Crystal & Method & Field gradient Vzz (Bi) [×10²¹ V/m²] & Field gradient's asymmetry (Bi) & Quadrupole coupling size (Bi) [MHz] & Highest NQR line (Bi) [MHz] \\
\hline
NiAs-type PtBi & r2SCAN & 0.95 & 0.00 & 9.67 & 1.61 \\